Computed values

According to HSE06+D3(BJ), Pt3TeSe4S (Cm, monoclinic) (remark: doubtful: it includes the strain energy of another functional's geometry) has an excess enthalpy over a mechanical mixture of Cm Pt3TeS5 and Cm Pt3TeSe5 of 6.788 meV per atom.